Calculated properties

Q: What does RPBE at r2SCAN's lattice give for an O self-interstitial next to an As-on-Si substitution in α-quartz silicon dioxide (charge 0, C1 symmetry)?
A: The bond length r(O–As) in the defect centre is 1.727 Å.

Q: What does PBEsol give for the polar Pca2₁ phase of ZrO2 with 6.25 cat.% Sc and compensating vacancies on 1.56% of O sites ((001) film at +1% biaxial strain, one quasi-random Zr30Sc2O63 cell, single domain, axis 1 the long one and 3 along the polarization as counted from fluorite) (remark: not checked against measurements)?
A: The effective thin-film piezoelectric coefficient d33,f (substrate-clamped, along the surface normal) is -4.78 pm/V.

Task: estimate the r2SCAN+rVV10 result for SiHCl3 adsorbed on the clean Si-Co-Si-terminated CoSi2(111) surface (coverage 0.91 per nm², intact) (remark: at best metastable, as a reacted form is lower in r2SCAN+rVV10).
Answer: surface distortion energy 0.00 eV, adsorbate distortion energy 0.00 eV, interaction energy of the strained adsorbate and surface in the distortion/interaction analysis -0.40 eV, change in nonlocal dispersion energy on adsorption -0.30 eV, ΔE_ZPE on adsorption 0.01 eV and largest harmonic wavenumber of the adsorbed species 2300 cm⁻¹

Task: estimate the r2SCAN-D4//PBE0-D3(BJ) result for the gas-phase reaction TeHPh → Te + C6H6 (remark: not checked against measurements; the products need a change of spin).
Answer: one-step enthalpy of the transition state relative to the reactants at 298 K 116.5 kJ/mol

Task: estimate the r2SCAN+rVV10//rev-vdW-DF2 result for the reaction TiCpCl2* → TiCl2* + (Cp)* on Al-terminated γ-TiAl(110) (remark: this method puts whole depositions too far uphill; the energy of spin polarization is rev-vdW-DF2's; the slab's lower magnetic state isn't used).
Answer: ΔE of reaction with adsorbates at infinite separation 0.96 eV

Q: What does B2GP-PLYP-D3(BJ)//ωB97X-D3(BJ) give for the gas-phase dissociative electron attachment e⁻ + AsH(iPr) → As(iPr)⁻ + H (remark: not checked against measurements)?
A: The 0 K thermochemical threshold energy is 2.04 eV.

Q: What does optB86b-vdW give for a parallel bilayer of MoSe2 midway between AbA BcB and AbA CaC stacking (at +1% biaxial strain, sites lettered from the bottom, anions in capitals) (remark: not checked against measurements; sensitive to the choice of valence shells)?
A: The energy relative to AbA BcB stacking is 17.61 meV per unit cell and the vertical distance between the nearest atomic planes of adjacent layers is 3.269 Å.

Task: estimate the LAK result for alpha-Ti [P63/mmc] (r2SCAN structure) (remark: the lattice has imaginary phonons at 295 K in one or more functionals).
Answer: average Fermi velocity 3.86 ×10⁵ m/s